Simulation summary

Compound; Symmetry; Method; Result
orthorhombic Cs1 In2 K1 Sb8; Pmn21; r2SCAN+rVV10; "density 5.23 g/cm³; energy above competing phases 4 meV/atom; cohesive energy 2.75 eV/atom"
monoclinic Be2 O8 Si3; C2; r2SCAN meta-GGA; "density 2.51 g/cm³; energy above competing phases 46 meV/atom; cohesive energy 6.38 eV/atom"
trigonal H3 I5 Rb6 Si1; P3m1; r2SCAN+rVV10; "density 3.33 g/cm³; energy above competing phases 26 meV/atom; cohesive energy 2.80 eV/atom"
hexagonal Ba1 O3 V1; P63/mmc; DFT (PBEsol); "density 6.23 g/cm³; energy above competing phases 46 meV/atom; states at Fermi level 0.35 per eV per atom"